Computed values

1. InY2La (I-4m2, no. 119), neutral indium vacancy, 36-atom simulation cell, with respect to the elemental phases: PBEsol E_f 3.1 eV
2. AlSc2 (P6_3/mmc, no. 194): PBEsol DOS within ~0.4 eV of E_F 1.133 states/eV per atom
3. Ni4Pt3Co2 (C2/m, no. 12): EAM (force field) Hill-averaged shear modulus G_H 57.60 GPa, Hill-averaged Young's modulus 157.9 GPa, Poisson's ratio ν_H in the Hill approximation 0.370, polycrystalline longitudinal elastic wave velocity v_l 4.396 km s⁻¹, aggregate shear-wave velocity V_S 1.994 km s⁻¹, Debye temperature Θ_D from the average sound velocity 292.8 K
4. VW3S7Te (P1, no. 1), antimony replacing tungsten (next to 6 S), site fraction 1/6: rVV10 (remark: doubtful: it relaxed to a cell whose proportions differ from the given one's by over 8%) DOS within ~0.4 eV of E_F 0.286 states/eV per atom
5. RhTiAs (F-43m, no. 216): PET-OMAD-S (machine-learned potential) incompressibility 175 GPa
6. CuLa2Si (11-20) (R3m, no. 160), 8.4 Å slab: r2SCAN average nearest-neighbor distance 2.675 angstrom, vertical distance between the film's topmost and bottommost nuclei 6.836 angstrom, shortest interatomic distance 2.409 angstrom
7. MoTa2Ti (010) (Immm, no. 71), 9.2 Å slab: EAM (force field) surface energy per unit area 1.9 J/m²
8. Sn2Au9Ca3 (C2/m, no. 12), zirconium replacing calcium (18-fold site), site fraction 1/6: r2SCAN lattice parameter along the a axis 13.45 angstrom, cell length b 11.54 angstrom, length of lattice vector c 4.012 angstrom, average of the 18 shortest interatomic distances from the doping site 3.492 angstrom, ΔV_atom/V_atom -2.837 %
9. Mo3WS6Te2 (P3m1, no. 156), iron replacing molybdenum (site 3 of 3), 8.33% Fe-doped: LDA M_tot per cell 2.027 Bohr magnetons, maximum spin magnetic moment on a single atom 1.789 Bohr magnetons
10. Pt3Nb2 (001) (Immm, no. 71), 14.2 Å slab: PBEsol surface energy per unit area 2.8 J/m²
11. MoLu2O6 (I-42m, no. 121): r2SCAN+rVV10 enthalpy of formation -3.1 eV atom⁻¹
12. Ba2PI (R-3m, no. 166), neutral phosphorus antisite on the iodine site, 28-atom simulation cell, with respect to the elemental phases: HSE06 (remark: doubtful: it includes the strain energy of another functional's geometry) E_f 4.5 eV